DFT results

AlPt₅ (P6̄2m); HSE12; calculated bandgap 0.00 eV
S₃Sr (Aea2), (010) facet, 8.1-Å-thick slab; GGA-PBEsol; surface energy per unit area 0.29 J m⁻²